Calculated properties

## F_O in a-InGaZnO$_{4}$ (cooling rate 270 K/ps), at an O site originally bonded to Ga at 1.88 Å, Ga at 1.91 Å, Zn at 2.09 Å, In at 2.28 Å
DD-PBE0 results
remark: a learned potential made the glass; not checked against measurements; one site in one model; may include the glass's own relaxation; the ion has left its site, so it's more like an interstitial near a neutral vacancy; includes a lasting rearrangement of the glass
trap depth E$_{c}$ − E$_{t}$ (+/-): -0.22 eV